Compound  Symmetry  Case  Method  Remark  Result
shandite Co3Sn2Se2  No. 166  Co_Se (q = 0) defect, 28-atom supercell  HSE  doubtful  net spin moment of the cell 17 μB
CaRuBN  P4/nmm  (100) surface, 3.6 Å film  GGA-PBEsol  -  surface energy 1.81 J/m2